DFT results

YGaN₂ (P2/m, No. 10) by GGA-PBEsol -> ΔHf -0.87 eV per atom
NaLiH₄O₂BrI (Pm, No. 6) by GGA-PBEsol (remark: without LO-TO splitting) -> top zone-centre optical mode 3345 cm⁻¹
RbLi₂PBr₆ (R3̄, No. 148) by LDA -> ΔHf -1.37 eV per atom
ordered In₀.₂₅Al₀.₇₅Se (P6₃mc, No. 186), at 1.5 GPa by CHGNet 0.3.0+D3(BJ) (machine-learned potential) (remark: without LO-TO splitting) -> top zone-centre optical mode 453 cm⁻¹
AgBrCl (P21/m), +2% uniaxial strain along [010], other dimensions held by r²SCAN+D3(BJ) (remark: without LO-TO splitting) -> top zone-centre optical mode 234 cm⁻¹
fcc palladium, uniaxially strained by +1.2% along [110] by r²SCAN -> DOS near EF (about ±0.2 eV) 2.143 states/eV per atom, Fermi-surface average of vF 2.937 10⁵ m/s, intraband plasma frequency ωp (isotropic average) 7.300 eV, ρ × λ (directional average) 4.489 10⁻¹⁶ Ω m², strain energy 0.769 meV atom⁻¹, σ (uniaxial, tension positive) 1.260 GPa; vs lab value: unstrained Pd (Fm-3m): plasma energy = 6.5 eV (crystalline, Drude fit)
BNbO₄ (I4₁/amd, No. 141) by HSE -> computed lowest direct band-gap energy E_dir 4.302 eV
NbZr₄TiN₆ (P4mm, No. 99) by PET-OMat-S (machine-learned potential) -> ΔHf -1.64 eV per atom